Computed values

Q: What does PBEsol on HSE06 geometries give for a defect pair of an O substitutional on P and a Mg substitutional on Ga in gallium phosphide (GaP) (charge -1, spin 1/2, about Cs symmetry, nucleus: Ga with 4 P at 2.36 to 2.37 Å, 3.9 Å from the atom with the most spin)?
A: The N↑ − N↓ in the atom's Voronoi cell is 0.019 electrons.

Task: estimate the PBEsol on HSE06 geometries result for a defect pair of a Hf vacancy and a Si-on-Hf antisite in hafnon (hafnium silicate) (charge -1, spin 1/2, about C1 symmetry, nucleus: Si with 4 O at 1.59 to 1.67 Å, part of the defect, 3.94 Å from the atom with the most spin).
Answer: N↑ − N↓ in the atom's Voronoi cell 0.000 electrons

Q: What does PBEsol on HSE06 geometries give for a defect pair of a Si vacancy and a Sn substitutional on Ge in zinc-blende Si0.5Ge0.5 (an ordered alloy, charge 0, spin 1, about C3v symmetry, nucleus: Si with 4 Ge at 2.40 Å, 6.09 Å from the atom with the most spin, mean of 6 alike) (remark: the ground state is unsure; probably depends on the cell's size)?
A: The N↑ − N↓ in the atom's Voronoi cell is 0.013 electrons.

Q: What does HSE06 hybrid DFT give for a defect pair of a Si substitutional on Y and a Ge substitutional on Y in cubic yttrium oxide [Ia-3] (charge +1, spin 1/2, on the Y site with 6 O at a mean 2.28 Å and the Y site with 6 O at a mean 2.28 Å, about C1 symmetry, nucleus: Si with 4 O at 1.66 to 1.69 Å, part of the defect, 3.97 Å from the atom with the most spin) (remark: this charge is never the stable one)?
A: The N↑ − N↓ in the atom's Voronoi cell is 0.001 electrons.

Task: estimate the HSE06 hybrid DFT result for a Pb substitutional on Si in β-silicon nitride (charge -1, spin 1/2, about Cs symmetry, nucleus: Si with 4 N at 1.66 to 1.77 Å, 3.08 Å from the atom with the most spin, mean of 2 alike) (remark: this charge is never the stable one).
Answer: N↑ − N↓ in the atom's Voronoi cell 0.006 electrons, PAW-sphere s spin population of the atom -0.001 electrons, PAW-sphere p spin population of the atom 0.001 electrons and atomic d spin population ρd (PAW sphere) 0.002 electrons

Task: estimate the DD-PBE0 on HSE06 geometries result for Ag on Zn's site next to N on O's site in wurtzite ZnO [P63mc] (charge 0, spin 1, about C1 symmetry, nucleus: Zn with 3 O at 1.95 to 1.98 Å and 1 N at 1.98 Å, 1.98 Å from the atom with the most spin) (remark: the ground state is unsure).
Answer: N↑ − N↓ in the atom's Voronoi cell 0.030 electrons

Task: estimate the DD-PBE0 on HSE06 geometries result for a substitutional Hg dopant in germanium (Ge) (at the measured lattice, charge 0, spin 1, about C3v symmetry, nucleus: Hg with 4 Ge at 2.50 to 2.57 Å, part of the defect and with the most spin) (remark: the ground state is unsure; probably depends on the cell's size; sensitive to the k-mesh).
Answer: N↑ − N↓ in the atom's Voronoi cell 0.157 electrons

Q: What does r2SCAN on HSE06 geometries give for a Cr substitutional on Ti in anatase (titanium dioxide) (charge 0, spin 1, about C2v symmetry, nucleus: Ti with 6 O at 1.86 to 2.04 Å, 3.02 Å from the atom with the most spin, mean of 2 alike)?
A: The N↑ − N↓ in the atom's Voronoi cell is 0.013 electrons.

Q: What does r2SCAN on HSE06 geometries give for a Rh substitutional on Al in sapphire (alumina) (charge -3, spin 1/2, about C1 symmetry, nucleus: Rh with 3 O at 2.05 to 2.12 Å and 1 Al at 2.29 Å, part of the defect and with the most spin) (remark: this charge is never the stable one)?
A: The N↑ − N↓ in the atom's Voronoi cell is 0.843 electrons.

Task: estimate the r2SCAN on HSE06 geometries result for a defect pair of a substitutional Se dopant and a substitutional Bi dopant in silicon (Si) (charge 0, spin 1/2, about C3v symmetry, nucleus: Si with 4 Si at 2.36 to 2.37 Å, 5.81 Å from the atom with the most spin, mean of 6 alike) (remark: probably depends on the cell's size).
Answer: N↑ − N↓ in the atom's Voronoi cell 0.008 electrons

Task: estimate the r2SCAN on HSE06 geometries result for an In-on-P antisite in indium phosphide (InP) (charge +2, spin 1, about C3v symmetry, nucleus: P with 4 In at 2.55 to 2.56 Å, 8.15 Å from the atom with the most spin, mean of 3 alike) (remark: the ground state is unsure).
Answer: N↑ − N↓ in the atom's Voronoi cell 0.013 electrons

Task: estimate the HSE06 hybrid DFT result for a Sc substitutional on Hf in o-hafnium oxide [Pca21] (charge 0, spin 1/2, about C1 symmetry, nucleus: Hf with 7 O at 2.03 to 2.24 Å, 2.24 Å from the atom with the most spin) (remark: a lower, rearranged state exists; the electron may be partly the host's own).
Answer: N↑ − N↓ in the atom's Voronoi cell -0.010 electrons, PAW-sphere p spin population of the atom -0.001 electrons and atomic d spin population ρd (PAW sphere) -0.010 electrons

Task: estimate the PBEsol on HSE06 geometries result for a defect pair of a Ti substitutional on Hf and a Sr substitutional on Hf in ordered Hf0.5Zr0.5O2 [Pc] (polar orthorhombic phase, Hf and Zr in alternate (001) planes, charge -1, spin 1/2, about C1 symmetry, nucleus: Hf with 7 O at 2.03 to 2.27 Å, 2.08 Å from the atom with the most spin) (remark: this charge is never the stable one).
Answer: N↑ − N↓ in the atom's Voronoi cell -0.010 electrons

Task: estimate the PBEsol on HSE06 geometries result for a defect pair of a N substitutional on O and a Li substitutional on Mg in magnesium oxide (MgO) (charge 0, spin 1, about C2v symmetry, nucleus: Mg with 5 O at 2.03 to 2.12 Å and 1 N at 2.19 Å, 2.19 Å from the atom with the most spin, mean of 4 alike).
Answer: N↑ − N↓ in the atom's Voronoi cell 0.007 electrons

Task: estimate the r2SCAN on HSE06 geometries result for a Zn substitutional on Si in 3C-silicon carbide (3C polytype, charge 0, spin 1, about C3v symmetry, nucleus: C with 3 Si at 1.84 Å and 1 Zn at 1.96 Å, 3.36 Å from the atom with the most spin).
Answer: N↑ − N↓ in the atom's Voronoi cell 0.037 electrons

Task: estimate the PBEsol on HSE06 geometries result for a Cr substitutional on Al in aluminum nitride (AlN) (charge +2, spin 1/2, about Cs symmetry, nucleus: Cr with 4 N at 1.79 to 1.81 Å, part of the defect and with the most spin).
Answer: N↑ − N↓ in the atom's Voronoi cell 0.949 electrons

Task: estimate the DD-PBE0 on HSE06 geometries result for a defect pair of an O vacancy and an Y substitutional on La in hexagonal lanthanum oxide [P-3m1] (charge -1, spin 1/2, on the O site with 6 La at a mean 2.73 Å, about C1 symmetry, nucleus: La with 7 O at 2.31 to 2.76 Å, 6.74 Å from the atom with the most spin) (remark: this charge is never the stable one; the defect's images may have set the spin's place).
Answer: N↑ − N↓ in the atom's Voronoi cell 0.006 electrons

Q: What does PBEsol on HSE06 geometries give for a Co substitutional on Si in disilicon dinitride oxide (Si2N2O) [Cmc21] (charge -1, spin 2, about C1 symmetry, nucleus: Si with 1 O at 1.63 Å and 3 N at 1.68 to 1.74 Å, 2.96 Å from the atom with the most spin)?
A: The N↑ − N↓ in the atom's Voronoi cell is 0.020 electrons.

Q: What does r2SCAN on HSE06 geometries give for a substitutional Nb dopant in carbon (C) [Fd-3m] (charge 0, spin 1/2, about D2d symmetry, nucleus: C with 4 C at 1.49 to 1.56 Å, 2.6 Å from the atom with the most spin, mean of 8 alike)?
A: The N↑ − N↓ in the atom's Voronoi cell is 0.018 electrons.

Q: What does PBEsol on HSE06 geometries give for a Ru substitutional on Ge in rutile germanium dioxide (charge 0, spin 1, about D2h symmetry, nucleus: Ru with 6 O at 1.95 Å, part of the defect and with the most spin)?
A: The N↑ − N↓ in the atom's Voronoi cell is 1.325 electrons.

Task: estimate the HSE06 hybrid DFT result for Os on In's site in bixbyite In2O3 [Ia-3] (charge +1, spin 1, on the In site with 6 O at a mean 2.18 Å, about Ci symmetry, nucleus: In with 6 O at 2.12 to 2.29 Å, 3.35 Å from the atom with the most spin, mean of 2 alike).
Answer: N↑ − N↓ in the atom's Voronoi cell 0.011 electrons, PAW-sphere s spin population of the atom 0.008 electrons, PAW-sphere p spin population of the atom 0.005 electrons and atomic d spin population ρd (PAW sphere) 0.001 electrons

Task: estimate the DD-PBE0 on HSE06 geometries result for Ir on Ti's site in tetragonal SrTiO3 [I4/mcm] (charge 0, spin 1/2, about C1 symmetry, nucleus: Ir with 6 O at 1.95 to 2.01 Å, part of the defect and with the most spin) (remark: some of the distortion may be the host's own).
Answer: N↑ − N↓ in the atom's Voronoi cell 0.621 electrons

Task: estimate the r2SCAN on HSE06 geometries result for a Hg substitutional on Sn in rutile tin dioxide (charge -1, spin 1/2, about C2h symmetry, nucleus: Sn with 6 O at 1.97 to 2.08 Å, 3.22 Å from the atom with the most spin, mean of 2 alike).
Answer: N↑ − N↓ in the atom's Voronoi cell 0.000 electrons

Q: What does DD-PBE0 on HSE06 geometries give for a defect pair of an As vacancy and a Si substitutional on Ga in gallium arsenide (GaAs) (charge +1, spin 1/2, about Cs symmetry, nucleus: Ga with 3 As at 2.49 to 2.59 Å, 3.73 Å from the atom with the most spin, mean of 2 alike) (remark: this charge is never the stable one)?
A: The N↑ − N↓ in the atom's Voronoi cell is 0.046 electrons.

Task: estimate the PBEsol on HSE06 geometries result for Al on Si's site next to interstitial K in alpha-quartz SiO2 [P3221] (charge +1, spin 1/2, about C1 symmetry, nucleus: Si with 4 O at 1.60 to 1.63 Å, 3.47 Å from the atom with the most spin) (remark: HSE06, which gave the structure, may spread the hole too far).
Answer: N↑ − N↓ in the atom's Voronoi cell 0.000 electrons

Q: What does PBEsol on HSE06 geometries give for an Ir substitutional on Ga in gallium nitride (GaN) (charge +1, spin 1/2, about Cs symmetry, nucleus: Ir with 4 N at 1.97 to 2.00 Å, part of the defect and with the most spin)?
A: The N↑ − N↓ in the atom's Voronoi cell is 0.506 electrons.